DFT results

| compound | case | theory | remark | result |
|---|---|---|---|---|
| α-cristobalite SiO2(101) with 4.9 single silanols per nm² | band of the O-H stretch of OH bonded to Hf (the higher in wavenumber of 2 such; one mode per cell) at the reacting site after the step Hf-O-H* + SiH(NMe2)3 → Hf-O-SiH(NMe2)2* + HNMe2 (earlier: HfCl4 binds at O-H and loses Cl as HCl, then H2O replaces the grafted group's Cl with OH, releasing HCl (three times)), 1.6 nm² cell | r²SCAN+rVV10 | the product may have lower forms | mean length of the stretching bonds 0.956 Å; Cartesian force constant between the bond's two atoms (along the bond) 52.5 eV/Å² |
| H-passivated Si(100)-2×1 surface made up of H–Si–Si–H dimers | band of the Si-H stretch of SiH bonded to three Si (4 modes per cell) at the reacting site after the step Si-H* + MoOCl4 → Si-MoOCl3* + HCl, A<sub>cell</sub> = 1.2 nm² | DFT (PBEsol) | the product may have lower forms | mean length of the stretching bonds 1.504 Å |